crystal & case & functional & remark & quadrupole coupling C_Q of ¹⁷O [MHz] & field-gradient asymmetry η \\
\hline
a-InGaZnO4 & O atom (bonded to 1 In, 1 Ga and 2 Zn; 2.48 Å from the defect) at interstitial H (charge -1; as H on metal; nearest metals Zn at 1.7 Å, In at 1.8 Å, Zn at 2.8 Å, In at 2.8 Å and Ga at 2.9 Å) & r²SCAN & such values missed their lab check; a learned potential made the glass; usually not the lowest form at this charge; the sign means little, as η is near 1 & -3.11 & 0.93 \\